Calculated properties

We ran ωB97X-D3(BJ) on gaseous Rh(OAc)⁻ (quartet, anion of: (acetato)rhodium) (remark: a ground state's spin is unsure) and found that its Rh Hirshfeld charge is -0.33 e, its Hirshfeld charge on the acetato ligand is -0.67 e, its integrated spin density on the Rh atom (Hirshfeld partitioning) is 2.88 and its Hirshfeld spin population on the acetato ligand is 0.12.

When (cyclopentadienyl)tris(dimethylamido)hafnium adsorbed on a full inhibitor layer of benzotriazole (bound by benzotriazole → C6H4N3* + ½ H2; 4.7 per nm²) on Cu(111) (clean surface) (supercell area of 1.48 nm²) is calculated with transition-state theory on r²SCAN+rVV10 (remark: not checked against measurements; with estimated vibrations), the 150 °C rate constant for desorption as the intact molecule, as log10(k/s⁻¹) is 12.7.

We ran r²SCAN-D4//ωB97X-D3(BJ) on the gas-phase EI fragmentation SbHCl$_{2}$ + e⁻ → [SbCl$_{2}$]⁺ + H + 2e⁻ (remark: not checked against measurements) and found that its reaction threshold energy from thermochemistry at 0 K is 10.85 eV.

We ran r²SCAN-D4//ωB97X-D3(BJ) on gaseous RuO3 (name: ruthenium trioxide) (remark: not checked against measurements) and found that its vertical electron affinity is 2.53 eV and its adiabatic EA is 3.00 eV.

When Ge (space group Fd-3m) (in shear on (111) along [11-2], other stresses relaxed) is calculated with r²SCAN, the ε$_{⊥}$ (normal to the slip plane) at shear strain γ = 1.4% is 0.0 %, the ε$_{⊥}$ (normal to the slip plane) at shear strain γ = 3.5% is 0.0 %, the ε$_{⊥}$ (normal to the slip plane) at shear strain γ = 7% is 0.1 %, the ε$_{⊥}$ (normal to the slip plane) at shear strain γ = 10.5% is 0.3 %, the ε$_{⊥}$ (normal to the slip plane) at shear strain γ = 14% is 0.3 % and the ε$_{⊥}$ (normal to the slip plane) at shear strain γ = 17.5% is 0.4 %.

We ran r²SCAN+rVV10//rev-vdW-DF2 on the elementary step SiH$_{2}$F* → SiHF* + H* on the Ni-terminated (100) surface of δ-Ni$_{2}$Si (axes b < a < c) (remark: not checked against measurements) and found that its energy of reaction with all species adsorbed separately is 0.41 eV.

When an In atom (bonded to 6 O; 3.93 Å from the defect) at interstitial H (charge +1; as a hydroxyl; nearest metals In at 2.6 Å, In at 2.7 Å, In at 2.8 Å, Ga at 2.9 Å and In at 3.5 Å) in amorphous oxide of In and Ga in the atomic ratio 3:1 is calculated with r²SCAN (remark: not checked against measurements; a learned potential made the glass; without the cell's charged background, about 0.2 eV higher per unit of positive charge; with the core hole its sign may differ), the In 1s binding energy shift in the initial-state approximation, relative to the In mean in the pristine film is 0.17 eV and the initial-state chemical shift of the In 1s XPS binding energy from the same atom's defect-free value is 0.09 eV.

When a vacancy–hydrogen defect pair ($\mathrm{V_{O}}$–$\mathrm{H_{i}}$) in HfO$_{2}$ (space group Pca2$_{1}$) (charge +1, at a 3-fold site of O, C1 symmetry, local vibrational mode: the 2nd highest of 3) is calculated with PBEsol at r²SCAN's lattice (remark: the H fills the vacancy), the ν$_{harm}$ is 954 1/cm.

When the gas-phase reaction TiCp(OMe)3 + HF → TiCpF(OMe)2 + MeOH is calculated with transition-state theory on ωB97M(2)//PBE0-D3(BJ) (remark: not checked against measurements; the reactants first form a complex; the barrier from the reactants' complex may be much higher), the log10 of the reaction frequency per molecule (s⁻¹) in 100 Pa of co-reactant at 200 °C is 3.2, the log10 of the reaction frequency per molecule (s⁻¹) in 100 Pa of co-reactant at 300 °C is 2.9 and the log10 of the reaction frequency per molecule (s⁻¹) in 100 Pa of co-reactant at 400 °C is 2.8.

When a carbon–zinc defect pair ($\mathrm{C_{Si}}$–$\mathrm{Zn_{Si}}$) in Si (charge 0, spin 1, about C3v symmetry, nucleus: Si with 4 Si at 2.36 Å, 5.95 Å from the atom with the most spin, mean of 6 alike) is calculated with DD-PBE0 on HSE06 geometries (remark: the isotropic part lacks core polarization), the ²⁹Si isotropic hf coupling (A$_{xx}$ + A$_{yy}$ + A$_{zz}$)/3 is -1.97 MHz and the A$_{dip}$(²⁹Si) (A∥ = A$_{iso}$ + 2A_dip) is -1.16 MHz.

We ran HSE06-D3(BJ)//r²SCAN+rVV10 on the reaction N-H* + LaCp3 → N-La(C5H5)2* + CpH (LaCp3 = tris(cyclopentadienyl)lanthanum) on NH$_{2}$/NH-terminated amorphous Si$_{3}$N$_{4}$ (4.3 NH$_{2}$/nm², 4.3 NH/nm²) (supercell area of 1.16 nm²) (remark: r2SCAN+rVV10 missed its lab check on barriers; crowded by its periodic images; its edge-sharing tetrahedra may be unusually reactive; one patch of a glass that a learned potential made; the slab has a lower form) and found that its activation barrier from the adsorbed state is 1.01 eV and its transition-state level, with the zero of energy at the separated reactants is -0.72 eV.

When rocksalt ZrN (space group Fm-3m) (cell and coordinates from the r²SCAN meta-GGA) is calculated with LAK, the ballistic-limit conductance per cross-sectional area, current crossing the (001) plane is 1.06 ×10¹⁵ S/m², the ballistic-limit conductance per cross-sectional area, current crossing the (110) plane is 1.13 ×10¹⁵ S/m² and the ballistic-limit conductance per cross-sectional area, current crossing the (111) plane is 1.16 ×10¹⁵ S/m².

We ran r²SCAN on a Si dangling bond (backed by one Ge, one O and one Si) with added H near the interface of HfO2/SiO2 on Si0.75Ge0.25(001) strained to Si (0.6 Å into the Si0.75Ge0.25 from interface 1, the upper (001) face of Si0.75Ge0.25 against SiO2) (remark: one site in one model; a lower structure may be missing; the same calculation in HSE06 missed its lab check) and found that its energy required to remove the H atom to a free neutral atom at fixed defect charge 0 is 3.54 eV, its H BE w.r.t. isolated atom (Fermi level at Si$_{0.75}$Ge$_{0.25}$ VB maximum, positive = bound) is 3.54 eV, its H binding energy relative to the gas-phase atom (positive when bound, E$_{F}$ midway between the VBM and CBM of Si$_{0.75}$Ge$_{0.25}$) is 3.54 eV and its energy gain on capture of a neutral H atom from vacuum (Fermi level at the Si$_{0.75}$Ge$_{0.25}$ conduction-band minimum, positive if exothermic) is 3.54 eV.

We ran HSE06-D3//r²SCAN+rVV10 on SiHCl$_{3}$ on dehydrated amorphous SiO$_{2}$ with strained, exposed Si and 1.4 free OH/nm² (not dissociated, surface concentration 0.69E14 cm-2) (remark: the same calculation in r2SCAN+rVV10 missed its lab check; one small patch, and a learned potential made the glass; the surface is metastable, as it has a lower form; at best metastable, as a reacted form is lower in r2SCAN+rVV10) and found that its ΔE$_{ads}$ (negative means binding) is -0.72 eV.

When a surface Ru atom (bonded to 9 Ru, and to O and C of the adsorbate; 1.2 Å below the adsorbate-free surface's top heavy atom; one of 2 alike) beside intact adsorbed CoCp(CO)2 on Ru(0001), with a quarter layer of O in hcp hollows (2×2) (coverage 0.99 per nm²) is calculated with r²SCAN ΔSCF on r²SCAN+rVV10 geometries (remark: its lab check passed, but had no case like this), the Ru 3d5/2 core-level binding energy relative to E$_{F}$ (calibrated against one experimental peak) is 279.79 eV, the Ru 3d5/2 binding energy shift relative to the substrate peak is -0.21 eV, the initial-state term of ΔE$_{B}$(Ru 3d5/2) relative to the substrate line is -0.18 eV and the Ru 3d5/2 XPS shift due to final-state effects, measured from the substrate's own peak is -0.03 eV.

When GaAs (F-43m) with Cd on 6.25% of the Ga sites (1.4×10²¹ cm⁻³) (periodic array of neutral dopants, at the undoped r2SCAN lattice, no spin-orbit coupling) is calculated with r²SCAN (remark: the same calculation in HSE06 missed its lab check), the computed change in E$_{g}$ with doping (host-like valence edge to host-like conduction edge) is -0.040 eV.

When a C atom (in C3H9Si; bonded to 3 H and Si; one of 3 alike) of the adsorbed product of the step O-H* + SiMe3(NMe2) → O-SiMe3* + HNMe2 on (10-10) surface of AlN with one OH group bound to each outermost aluminum atom and one hydrogen atom to each outermost nitrogen atom (adsorbed at a surface density of 1.08 × 10¹⁴ per cm²) is calculated with PBEsol ΔSCF on r²SCAN+rVV10 geometries (remark: its lab check passed, but had no case like this; the surface is metastable, as it has a lower form; the product may have lower forms), the carbon 1s ionisation energy referred to the adsorbate-free surface's vacuum level after calibration against a single measured line is 288.77 eV.

We ran r²SCAN on a Zn atom (neighbours O at 1.95, 1.98, 2.04 and 2.10 Å; nearest metal Zn at 2.85 Å; 3.1 Å from the defect) at an O vacancy holding one H (charge 0; as H on metal; the missing O was bonded to 1 In and 2 Zn; nearest metals In at 1.6 Å, Zn at 2.2 Å, Zn at 2.4 Å, Zn at 3.1 Å and Ga at 3.4 Å) in non-crystalline In–Ga–Zn oxide with [In]:[Ga]:[Zn] = 1:1:2 (remark: a learned potential made the glass; it may ionize in a larger cell; this form is never the stable one in HSE06) and found that its l = 0 component of the spin population in the atom's PAW augmentation sphere is 0.001 electrons, its on-site p spin magnetisation within the PAW radius is 0.000 electrons and its local d spin magnetization in the PAW sphere is 0.000 electrons.

When the gas-phase dissociative electron attachment e⁻ + BMe2(OEt) → BMe(OEt)⁻ + CH3 is calculated with r²SCAN-D4//ωB97X-D3(BJ) (remark: not checked against measurements), the reaction threshold energy from thermochemistry at 0 K is 4.05 eV.

We ran LAK on r²SCAN geometries on an O atom (bonded to 1 In, 2 Ga and 1 Zn; to 1 In and 2 Ga without the defect; 4.00 Å from the defect) at an O vacancy holding two H (charge 0; as two H on metals; the missing O was bonded to 3 Ga; nearest metals Ga at 1.6 Å, Ga at 2.1 Å, Ga at 2.8 Å, Ga at 2.9 Å and Zn at 3.3 Å) in InGaZnO$_{4}$ quenched into the amorphous state at 3 K ps⁻¹ (remark: such values missed their lab check; a learned potential made the glass; includes a lasting rearrangement of the glass) and found that its ¹⁷O quadrupolar coupling constant C_Q is 3.49 MHz.

When the reaction C=C + H2O → C(OH)-CH of one molecule with one C=C bond in C$_{96}$H$_{54}$ model of a-C:H at 36 at% H (at one 1.34 Å bond picked for a low transition state, with the attacked C bonded to 3 C, and the double bond's other C to 1 H and 2 C at angles of 116° and 128° to the bond) is calculated with r²SCAN+rVV10 (remark: the glass is a bond-switching model), the computed Γ-point band gap of the cell before the molecule is introduced is 2.74 eV, the computed band gap E$_{g}$ of the simulation cell (Γ point, pre-reactive complex) is 2.77 eV, the computed zone-centre energy gap of the cell at the reaction's saddle point is 1.80 eV and the computed zone-center band gap of the reacted supercell is 2.74 eV.

We ran PBE0-D3(BJ)//ωB97X-D3(BJ) on the gas-phase DEA reaction IrCl2(NH2) + e⁻ → IrCl(NH2) + Cl⁻ (remark: not checked against measurements; includes a large, rough spin-orbit shift; a ground state's spin is unsure) and found that its reaction threshold energy from thermochemistry at 0 K is -0.27 eV.

We ran CCSD(T)//ωB97X-D3(BJ) on the gas-phase dissociative electron attachment e⁻ + SbH2Cl → SbH2⁻ + Cl (remark: not checked against measurements) and found that its reaction threshold energy from thermochemistry at 0 K is 1.84 eV.

We ran DD-PBE0 on an O vacancy holding two H in amorphous In-Ga-Zn oxide (In:Ga:Zn = 2:1:3) (remark: a learned potential made the glass; not checked against measurements; a larger cell would probably lower r2SCAN's barrier at some sites) and found that its σ over sites of the lowest single-hop ΔE‡ for 2 M–H → M–H + OH at q = 0 is 0.36 eV.

We ran ωB97X-D3(BJ) on the transition state of the gas-phase reaction HfCp2Cl2 + cyclo[OSiH2OSiH2] → Hf(OSiH2OSiH2Cl)Cp2Cl (singlet path; second reactant: a molecular model of a siloxane ring of two Si; surface modeled: silica) and found that its length of the Hf-Cl bond being cleaved is 2.95 angstrom, its MBO(Hf–Cl) for the breaking bond is 0.39, its length of the Si-O bond being cleaved is 1.96 angstrom, its MBO(Si–O) for the breaking bond is 0.54, its length of the forming Hf–O bond is 2.09 angstrom and its Mayer bond index for the forming Hf-O bond is 0.55.

We ran CCSD(T)//ωB97X-D3(BJ) on the SiI$_{2}$ + H channel of gas-phase SiHI$_{2}$ dissociation (remark: not checked against measurements) and found that its BDE(0 K) is 2.10 eV.

When the transition state of the gas-phase reaction MoOCl4 + SiF(OH)(OSiH3)2 → MoO(OSiF(OSiH3)2)Cl3 + HCl (singlet path; second reactant: a molecular model of a silanol beside a fluoride; surface modeled: silica) is calculated with ωB97X-D3(BJ), the magnitude of the imaginary vibrational frequency is 889 1/cm and the overall charge on the first reactant's atoms by Hirshfeld (stockholder) partitioning is 0.10 e.

When gaseous SiMe2(NMe2)2⁺ (doublet, cation of: bis(dimethylamino)dimethylsilane) is calculated with ωB97X-D3(BJ), the zero-point energy is 6.545 eV.

We ran PBE0-D3(BJ)//ωB97X-D3(BJ) on Fe(CO)$_{4}$⁻ formation by electron attachment to gas-phase FeF(CO)$_{4}$ with loss of a neutral fluorine atom (remark: not checked against measurements) and found that its reaction threshold energy from thermochemistry at 0 K is 1.47 eV.

When wurtzite-structure GaN containing 8.33 at.% beryllium and 8.33 at.% zirconium relative to total cations (fully relaxed Ga$_{40}$Be$_{4}$Zr$_{4}$N$_{48}$ supercell, one special quasi-random structure) is calculated with HSE (remark: the same calculation in r2SCAN+rVV10 missed its lab check), the ion-clamped dielectric constant perpendicular to c is 5.31 and the high-frequency dielectric constant parallel to the c axis is 5.48.

We ran PBEsol ΔSCF on r²SCAN+rVV10 geometries on a surface Al atom (bonded to 6 Ru and 4 Al, and to Mg of the adsorbate; 0.1 Å below the adsorbate-free surface's top heavy atom) beside reacted MgCp2 (split into C5H5Mg (on Al and Ru) and C5H5 (on Ru)) on bare RuAl(110) (coverage 1.00 per nm²) (remark: its lab check passed, but had no case like this; its calibration, in a metal, may not carry over; other products may be lower) and found that its Al 2p3/2 core-level binding energy relative to E$_{F}$ (calibrated against one experimental peak) is 71.77 eV.

We ran r²SCAN on an O vacancy with added H near the interface of amorphous HfO2 on amorphous SiO2 (1.2 Å into the amorphous HfO2 from interface 1) (remark: one site in one model; a nearby site is lower; a lower state of another sort isn't counted; a lower structure may be missing; the passivant doesn't stay bonded at the defect; not checked against measurements) and found that its energy required to remove the H atom to a free neutral atom at fixed defect charge +2 is 1.34 eV.